Ti2Rh (space group No. 139), W substitutional on Rh, substituted fraction x = 1/9 / HSE06 / DOS within ~0.4 eV of E_F: 0.560 states/eV per atom
zirconium trisulfide (space group No. 11), two-dimensional (2D) nanosheet, number of layers: 2 / r2SCAN+D3(BJ) / E_vac − E_CBM: 4.79 eV
InSeF (space group No. 12) / rev-vdW-DF2 / m_h* (harmonic average over directions): 0.725 m0
Zn5CdS5Se (space group P2) / r2SCAN+D3(BJ)-ATM / m_h* (harmonic average over directions): 0.381 m0 / E_mix (ref. Zn6S5Se and Cd6S5Se, both C222): 9.668 meV atom⁻¹
MgYIr4 (space group No. 216), neutral Ir on the Mg site, calculated in a cell of 24 atoms / OFR2 / DOS within ~0.4 eV of E_F: 0.901 states/eV per atom
CaZrTi2O7 (space group C2) / HLE17 / calculated largest gap near E_F: 3.697 eV / calculated occupied-unoccupied gap: 3.697 eV
Au6Ag5Cu(001) surface (space group No. 71), slab thickness = 18.2 Å / r2SCAN+rVV10 / surface energy σ: 1.35 J m⁻²
Sn3Si13 (space group Pm), P substituting for Si (site 4 of 13), 1 in 26 / r2SCAN / lattice parameter a: 6.893 Å / unit-cell edge length b: 3.997 Å / lattice parameter c: 13.06 Å / mean distance between the dopant and its 4 nearest neighbours: 2.402 Å / lattice volume change on a per-atom basis: -0.393 %
Ca2AlSi (space group Amm2), (010) surface, 19.9 Å film / PBEsol+D3 / work function Φ: 3.39 eV
Pt3Cu2(0001) surface (space group No. 166), slab thickness = 10.8 Å / PET-MAD-S 1.6 (machine-learned potential) / surface energy σ: 1.36 J m⁻²
LaPtAuAl2, slab model of the (100) surface, roughly 9 angstroms thick, using the ordered phase's crystallographic axes, outermost aluminum atoms replaced by gallium / HSE06 / calculated bandgap: 0.00 eV
Y2GeCl2 (space group No. 164), two-dimensional (2D) nanosheet, 1-layer slab / mBEEF (remark: doubtful: it includes the strain energy of another functional's geometry) / formation energy: -1.87 eV atom⁻¹